Calculated properties

Crystal; Space group; Method; Result
RhSi₂O(PO₄)₃; P321, #150; r²SCAN; "distance between the nearest phosphorus and oxygen atoms 1.50 Å; distance between the nearest silicon and oxygen atoms 1.59 Å; distance between the nearest rhodium and oxygen atoms 2.02 Å"
Sr₂UPuO₆; P2₁/c, #14; r2SCAN+U; "occupation n_6d per U atom 1.7; mean energy of the filled uranium 6d states measured from the valence band edge -5.05 eV; occupation n_5f per U atom 2.6; mean energy of the filled uranium 5f states measured from the valence band edge -2.66 eV; occupation n_6d per Pu atom 1.2; mean energy of the filled plutonium 6d states measured from the valence band edge -4.64 eV"
ThBC; P4122; r²SCAN; "unscreened free-carrier plasma energy ħω_p 3.40 eV; minimum unscreened plasma energy over polarizations 3.32 eV; first (lowest) plasmon energy 15.71 eV; solar energy absorption of an opaque layer 51 %; daylight transmittance of a 10 nm film 41 %; spectral width of the indefinite-permittivity range 0.00 eV"
BaAc₂ZnO₅; I4/mcm, #140; r²SCAN; "modulus of elasticity in shear 53.6 GPa; modulus of elasticity 138 GPa; Poisson's ratio (μ) 0.29; density 8.25 g/cm³; hydrostatic bulk modulus 108 GPa; AU 0.01"